According to r2SCAN+rVV10, Hg2LiCsBr6 (P-1) has a volume of 30.2 Å³/atom.
According to r2SCAN+U, WMn2O6 (P312) has a volume of 11.0 Å³/atom.
At the r2SCANh level, PdBaO2 (Cmcm) shows a calculated least direct gap of 2.23 eV and a density of 6.52 g/cm³.
According to DFT-r2SCAN, PbCu2O4 (I41/a) has a density of 8.65 g/cm³ and an energy above competing phases of 4 meV/atom.
At the r2SCAN+rVV10 level, Nb3CsTe3 (P6_3/m) shows a largest atomic moment of 0.51 μB, a magnetisation of 0.00 T, a size of the spin polarisation at Fermi level of 0.0 % and a lead of parallel spins over the best other order of -24 meV per magnetic atom.
According to r2SCAN+rVV10, TaTi2CuS6 (P-31m) has a net moment of 0.00 μB/atom.
According to r2SCAN+rVV10, CoHf3N (Cmcm) has a largest atomic moment of 0.96 μB, a magnetisation of 0.11 T, a size of the spin polarisation at Fermi level of 6 % and a lead of parallel spins over the best other order of 5 meV per magnetic atom.
At the r2SCAN+rVV10 level, chalcopyrite AgGaSe2 (I-42d) shows a net moment of 0.00 μB/atom.